Calculated properties

Calculations on GdB<sub>3</sub>O<sub>6</sub> (No. 15) with HSE06 yield a calculated E<sub>gap</sub> of 7.27 eV.